## hydroxylated monoclinic HfO2(001), with 7.6 bridging OH per nm², then modified (added HCl: 5.7 per nm²), recoil ejection of H2O from the surface, kick along the outward normal to the group H2O as a whole, which has 1 O-Hf bond to the surface and whose O lies 1.14 Å below the highest atom, 1.06 nm² cell at 0 K, one trajectory after a recoil of 1.915 eV
r2SCAN molecular dynamics results
remark: may be off, as the trajectory didn't conserve energy well
kinetic energy of H2O along the surface normal at t = 11.8 fs: 1.47 eV
kinetic energy of H2O along the surface normal at t = 26.8 fs: 0.91 eV
kinetic energy of H2O along the surface normal at t = 43.3 fs: 0.63 eV
kinetic energy of H2O along the surface normal at t = 64.3 fs: 0.45 eV
kinetic energy of H2O along the surface normal at t = 89.8 fs: 0.32 eV